DFT results

OH-terminated α-cristobalite SiO2(101) with 4.9 single Si-OH groups per nm², band of the bend of OH bonded to Si (mixed with the Si-O stretch of OH bonded to Si; motion of the slab's own bonds; 2 modes per cell) at the reacting site before the step O-HfI3* + H2O → O-HfI2(OH)* + HI (earlier: HfI4 binds at O-H and loses I as HI), 1.6 nm² cell by r²SCAN+rVV10 (remark: such values missed their lab check in r2SCAN+rVV10) → harmonic vibrational frequency of the band's lowest mode 866 cm⁻¹, harmonic wavenumber of the highest mode in the band 877 cm⁻¹, harmonic frequency (E ⊥ surface) 877 cm⁻¹, ν̃_harm for in-plane polarised light 871 cm⁻¹